First-principles data

- GeS2 (I-42d), (100) biaxial strain, ε = +2%: MS0 (remark: doubtful) hole mass (harmonic mean over directions) 1.536 m_e
- LaCuCdAs2 (P3m1): r²SCAN hole mass (harmonic mean over directions) 0.233 m_e, shear modulus (Hill average) 23.24 GPa, Young's modulus (Hill average) 61.89 GPa, elastic constant C11 138.7 GPa, elastic constant C12 38.15 GPa
- YAlCl6 (C2), (001) biaxial strain, ε = +1%: HSE06+D3 (remark: doubtful) hole mass (harmonic mean over directions) 2.129 m_e
- Ga2STe2 (C2/m), [001], [010] shear strain component = +3.6%: r2SCAN+D3(BJ) hole mass (harmonic mean over directions) 0.409 m_e, energy relative to the unstrained cell 1.062 meV/atom, shear stress 0.304 GPa
- TeF6 (Im-3m), pressure: 6 GPa: r2SCAN+D3(BJ) (remark: doubtful) hole mass (harmonic mean over directions) 4.453 m_e
- SnCl3Br (Pmn21): rev-vdW-DF2 hole mass (harmonic mean over directions) 1.973 m_e
- SnSi5 (C222): GGA-PBEsol (remark: doubtful: the gap is so narrow that the bands may be inverted) hole mass (harmonic mean over directions) 0.189 m_e